First-principles data

CaSe (100) (Fm-3m)/Zn$_{2}$SnO$_{4}$ (010) (Imma) [spinel (110)] interface by r2SCAN+rVV10 → work of separation 1.11 J/m², shortest distance across 2.24 Å, interface dipole -0.46 eV
BaAg$_{2}$ (121) (Imma)/Zr$_{2}$N$_{2}$S (0001) (P6$_{3}$/mmc) interface by r2SCAN+rVV10 (remark: this method failed a lab check: work of separation) → work of separation 0.96 J/m²